Compound	Symmetry	System	Method	Remark	Result
TiB2	P6/mmm	Ag on B's site	optB86b-vdW on r²SCAN geometries	not checked against measurements; may not be converged with the cell's size	Ag impurity formation energy, referenced to bulk Ag and bulk B 7.27 eV
[Al(C6H6NO6)(H2O)2] in water	-	octahedral, singlet, ligand bound by 1 amine N and 3 carboxyl O; ligand, in any protonation state: nitrilotriacetate	B3LYP-D4/C-PCM with no outer waters	-	min. Al–O bond length (ligand carboxyl O) 1.857 angstrom; maximum bond length d(Al–O) to the ligand's carboxyl oxygen 1.871 angstrom; Al–N(amine) bond length 2.076 angstrom; shortest Al–OH2 bond length 1.901 angstrom; d_max(Al–OH2) 1.957 angstrom
reaction Al(Me-amd)(CH3)2* → Al(CH3)2* + Me-amd* on Ni(111)	-	Me-amd: N,N'-dimethylacetamidinate	optB88-vdW//rev-vdW-DF2	this method puts whole depositions too far uphill	reaction energy at infinite separation of the adsorbed species 0.32 eV
[Ni(OH)3(H2O)3]- (solvent: water)	-	distorted octahedral, triplet	B3LYP-D4/C-PCM with no outer waters	-	O–H bond length of the H with the most positive partial charge 0.970 angstrom; zero-point vibrational energy (ZPVE) 288.6 kJ/mol; nickel coordination number (CN) 6
dipolar dissociation (DD) channel e⁻ + MoClBr3 → Br⁻ + [MoClBr2]⁺ + e⁻ (gas phase)	-	-	CCSD(T)//ωB97X-D3(BJ)	not checked against measurements; some of this molecule's thresholds have a large triples correction	thermochemical onset at 0 K 8.27 eV
amorphous SiO2 with 4.1 F per nm²	-	etch step (*O)SiF3 + COF2(g) → *OCOF + SiF4(g) (COF2 breaking the last Si-O back bond; once the site has reacted with 1 HF), at the Si that starts bonded to F at 1.56, F at 1.57, F at 1.57 and O at 1.61 Å, whose 1.61 Å bond breaks, 1.45 nm² cell	HSE06-D3(BJ)//r²SCAN+rVV10	r2SCAN+rVV10 missed its lab check on barriers; one patch of a glass that a learned potential made; one site of one small amorphous model; the surface is metastable, as it has a lower form	activation energy from the adsorbed state 1.44 eV; ETS (relative to separated reactants) 1.25 eV; E(TS) − E(adsorbed products) 1.91 eV; overall reaction barrier, taken as the greatest climb from any state to a later one on the energy profile including desorption 1.44 eV
the reaction Ti(N(CH3)2)2Cl2* → Ti(N(CH3)2)2Cl* + Cl* on Al-terminated Al3Ti(110)	-	-	r²SCAN+rVV10//rev-vdW-DF2	this method puts whole depositions too far uphill	reaction energy at infinite separation of the adsorbed species 0.16 eV
monoclinic HfO2	P21/c	C on O's site, on the O site with 4 Hf neighbours at a mean 2.20 Å, net spin 0 μB at charge 0 and 1 μB at charge -1	r²SCAN	one charge is never the lowest (negative U); the spin is unsure; a lower electronic state was found; the carrier changes its orbital on the way; one vibration describes it poorly; from an extrapolated curve; such barriers missed their lab check, and real ones can be far lower	classical activation energy for electron capture at charge 0, from the CC diagram 0.05 eV
CH2NH(ads) on Ir(111)	-	-	r²SCAN+rVV10//rev-vdW-DF2	the same calculation in rev-vdW-DF2 missed its lab check on binding energies	ΔG_ads (harmonic approximation, 200 °C, 10 Pa) -0.78 eV; ΔG_ads (harmonic approximation, 300 °C, 10 Pa) -0.50 eV; ΔG_ads (harmonic approximation, 400 °C, 10 Pa) -0.22 eV
interstitial hydrogen near the interfaces of a HfO2/SiO2 bilayer dielectric on Si(110)	-	2.7 Å into the amorphous SiO2 from interface 4, the lower (110) face of Si against SiO2, bonded to 1 O at charge +1, bonded to 1 H at charge -1	r²SCAN	one site in one model; shallow levels aren't counted; the defect moves or rebonds away from this site; its depth differs with its charge	thermodynamically stable charge state with the Fermi level at the Si valence band maximum 1 e; equilibrium defect charge for the Fermi level at EC of Si -1 e
CF4/wurtzite ZnO(10-10) adsorption system, fluorinated surface with 11.9 fluorine atoms/nm²	-	adsorbed as the whole molecule, 0.75 per square nanometre	r²SCAN+rVV10	not checked against measurements; the surface is metastable, as it has a lower form	adsorption energy E_ads (negative = exothermic) -0.33 eV
Si(100)-(2×1), with one Cl on each dimer atom	-	etch step (*Si)2SiCl2 + Cl(g) → (*Si)SiCl3 + *Si• (Cl• breaking the Si-Si back bond; once the site has reacted with 1 Cl2), 1.18 nm² cell	r²SCAN+rVV10	includes the strain of a crowded layer; the saddle may be that of another motion	interatomic Si-Cl distance in the activated complex (bond made by the reaction) 3.41 angstrom; r‡(Si-Si), bond cleaved in the reaction 2.41 angstrom; lower bound for the TS imaginary mode (magnitude) 28 cm⁻¹
α-Al2O3	R-3c	C on O's site next to interstitial H, charge 0, spin 1/2, about C1 symmetry, nucleus: O with 4 Al at 1.86 to 1.99 Å, 2.72 Å from the atom with the most spin	r²SCAN on HSE06 geometries	-	eQV_zz/h at the ¹⁷O nucleus 2.36 MHz; Voronoi spin population of the atom 0.037 electrons
amorphous TiO2 with 4.1 OH per nm², carrying the product of O-H* + Ru(tmm)(CO)3 → O-Ru(CO)3(tmm·H)*	-	reaction Ru(CO)3(tmm·H)* + H2 → RuH(CO)3* + tmm·H2, 1.46 nm² cell, gas at 10 Pa	transition-state theory on HSE06-D3(BJ)//r²SCAN+rVV10	not checked against measurements; one patch of a glass that a learned potential made; with estimated vibrations	common logarithm of the net per-site reaction rate in s⁻¹ at 150 °C, competition from other reactions ignored -11.3; common logarithm of the net per-site reaction rate in s⁻¹ at 250 °C, competition from other reactions ignored -8.6; common logarithm of the net per-site reaction rate in s⁻¹ at 350 °C, competition from other reactions ignored -6.7; common logarithm of the net per-site reaction rate in s⁻¹ at 450 °C, competition from other reactions ignored -5.3
In-Zn-O in the amorphous phase (In:Zn at. ratio 1:1)	-	Zn atom (with a share of the trapped electrons; neighbours O at 1.90, 1.94 and 1.97 Å; nearest metal Zn at 3.04 Å; 2.55 Å from the defect) at an O vacancy (charge 0; the missing O was bonded to 3 In and 1 Zn; nearest metals In at 2.0 Å, In at 2.4 Å, Zn at 2.6 Å, In at 2.8 Å and Zn at 3.4 Å)	r²SCAN	a learned potential made the glass	increase in s-electron count within the atomic sphere relative to the same atom without the defect 0.05
BN	F-43m	Ti on B's site, charge +1, no free-carrier scattering, 1e20 defects/cm³	r²SCAN + T-matrix and Boltzmann transport	this method missed its lab check on dopants that give free carriers; the defect's scattering is probably a little low	average phonon-defect scattering rate at 3 THz 1.1 ns⁻¹; average phonon-defect scattering rate at 4 THz 5.3 ns⁻¹; average phonon-defect scattering rate at 6 THz 270 ns⁻¹; average phonon-defect scattering rate at 8 THz 250 ns⁻¹; average phonon-defect scattering rate at 12 THz 110 ns⁻¹; average phonon-defect scattering rate at 16 THz 120 ns⁻¹
Ru	No. 194	(0001) cleavage through a layer of substitutional P on Ru sites, P coverage 3.95 atoms nm⁻² or 1 per 4 primitive 1×1 cells, no net cell charge, cleavage through a 2.13 Å interlayer gap	PBEsol on rescaled r²SCAN geometries	the same calculation in r2SCAN missed its lab check	relaxed ΔW_sep per P atom (bulk-to-surface E_seg, negative if embrittling) -1.71 eV; relative shift of the relaxed separation work from the pure-crystal value -17.9 %
reduced-density amorphous InGaZnO4 (ρ = 5.53 g cm⁻³)	-	Zn atom (bonded to 5 O; 2.50 Å from the defect) at an O vacancy (charge +2; the missing O was bonded to 2 In and 2 Zn; nearest metals In at 2.0 Å, Zn at 2.5 Å, In at 2.6 Å, Zn at 3.1 Å and Zn at 3.3 Å)	HSE06 on r²SCAN geometries	such values missed their lab check; a learned potential made the glass; includes a lasting rearrangement of the glass	⁶⁷Zn quadrupolar coupling constant C_Q -17.3 MHz
wurtzite AlN with Mg on 16.7% of the cation sites and Hf on 16.7% of the cation sites	-	stress-free, one quasi-random Al32Mg8Hf8N48 cell, single domain	r²SCAN	not checked against measurements	second-order elastic constant C11 312 GPa; second-order elastic constant C12 137 GPa; second-order elastic constant C13 119 GPa; second-order elastic constant C33 234 GPa; second-order elastic constant C44 101 GPa
β-Si3N4(0001) functionalized with NH2 at 6.0/nm² and NH at 6.0/nm²	-	band of the scissor of NH2 bonded to Si (4 modes per cell) at the reacting site before the step N-H* + SiMe3(NMe2) → N-SiMe2(NMe2)* + CH4, slab model with a cell area of 1.5 nm²	r²SCAN+rVV10	such values missed their lab check in r2SCAN+rVV10	lowest harmonic frequency in the band 1524 cm⁻¹; highest harmonic frequency in the band 1532 cm⁻¹; harmonic vibrational frequency for an electric field normal to the surface 1532 cm⁻¹; ω_harm (E ∥ surface) 1526 cm⁻¹
Mo(OH)Cl adsorbed on the Mo/N-terminated (001) surface of β-Mo2N	-	-	rev-vdW-DF2	-	q_ads (Bader) -0.57 e; ΔΦ upon adsorption (1 adsorbate per 1.08 nm²) -0.14 eV; harmonic ν_max of the adsorbate 3591 cm⁻¹
beta-SiC	-	Li replacing Si (LiSi)	HSE06	-	distance between Li and its nearest neighbor C in the -2 charge state 2.00 angstrom; Li off-site displacement, q = -2 0.10 angstrom; distance between Li and its nearest neighbor C in the -3 charge state 2.04 angstrom; Li off-site displacement, q = -3 0.01 angstrom
a-SiCN:H with 21 at.% H (modeled as Si46N32C26H28)	-	reaction Si-C + HF → Si-F + H-C of one molecule with one Si-C bond, single typical site: bond length 1.91 Å, Si under attack with 2 N and 2 C neighbors, departing C with 1 H and 3 Si neighbors and angles to the bond of 97°, 112° and 127°	rev-vdW-DF2 on r²SCAN+rVV10 geometries	the same calculation in r2SCAN+rVV10 missed its lab check on reaction energies; the glass is a bond-switching model; this glass's gap and easiest reactions may be those of defects	reaction energy relative to the gas-phase molecule and the pristine glass (negative = exothermic) 0.66 eV
two-atom system of uncharged N and Os in free space	-	lowest electronic state found, unrestricted calculation	scalar-relativistic Hartree-Fock	unlike r2SCAN's	twice the total spin projection (2S_z) at 0.2 Å 3; twice the total spin projection (2S_z) at 0.25 Å 3
gaseous nPr	-	name: propyl radical	PBE0-D3(BJ)//ωB97X-D3(BJ)	not checked against measurements; the ion is at best metastable	vertical detachment energy of the anion 0.16 eV
Ag3/Pt(111)	-	most stable of the structures adsorbed flat	r²SCAN+rVV10	the program warned about an electronic state	minimum intra-cluster Ag-Ag bond length 2.83 angstrom; shortest distance to a surface Pt atom 2.72 angstrom; Q_Bader of the cluster 0.67 e; net spin magnetization of the cluster by Hirshfeld partitioning 0.0 μ_B; adhesion energy from a single-point free-cluster reference at the supported geometry (positive if bound) 6.78 eV
HF on an otherwise clean Ti(0001) surface	-	coverage 0.84 per nm², reacted: split into F (on Ti) and H (on Ti), 1 F-H bond opened	RPBE	the slab's magnetism is unchecked	length of the shortest adsorbate-to-surface F-Ti bond 2.12 angstrom
a-In–Ga–Zn–O with cation ratio In:Ga:Zn = 1:3:6	-	In atom (with a share of the trapped electrons; neighbours O at 2.09, 2.18, 2.32, 2.57 and 2.61 Å; nearest metal Zn at 2.78 Å; 1.91 Å from the defect) at an O vacancy (charge 0; the missing O was bonded to 1 In and 2 Zn; nearest metals Zn at 1.6 Å, Zn at 1.7 Å, In at 1.9 Å, Zn at 3.0 Å and Zn at 3.0 Å)	HSE06 on r²SCAN geometries	such values missed their lab check, which had only other elements; a learned potential made the glass	¹¹⁵In NQCC (C_Q) -334 MHz; EFG asymmetry parameter η 0.42
tetragonal rutile SnO2	-	Ta-vacancy pair (TaSn–VSn), charge -3, atom: Ta with 6 O at 1.83 to 2.15 Å, part of the defect	r²SCAN ΔSCF	such values missed their lab check, which had only other elements; the frozen core may make Ta's shifts 10 to 20% too large	Ta 4f core-level shift with respect to Ta_Sn in the +1 charge state -2.23 eV; Ta 4f initial-state CLS vs. Ta_Sn (q = +1) -2.40 eV; core-hole screening contribution to the Ta 4f binding-energy shift with respect to substitutional Ta_Sn with charge +1 0.17 eV
an isolated pair of neutral Ti and Lu atoms	-	lowest electronic state found, relative to the separate atoms	scalar-relativistic MP2	not checked against measurements; less sure, as one determinant describes the pair poorly	pair interaction energy at an interatomic distance of 2 Å 0.427 eV
SiO2 on InGaZnO4 (both amorphous, model 2)	-	Ga atom (bonded to 4 O at 1.82 to 1.87 Å; 2.3 Å from the defect's centre; 3.5 Å into the amorphous InGaZnO4 from the interface) at interstitial H (charge +1; 5.0 Å into the amorphous InGaZnO4 from the interface) in a stack	HSE06 ΔSCF	atoms' shifts narrowly missed their lab check; one small model of the interface; includes a wider rearrangement of the stack	Ga 2p core-level shift relative to the same atom in the defect-free structure 0.49 eV
gas-phase dissociative electron attachment e⁻ + CH2OMe → OCH3⁻ + CH2	-	parent molecule: methoxymethyl radical	CCSD(T)//ωB97X-D3(BJ)	not checked against measurements	thermochemical onset at 0 K 2.60 eV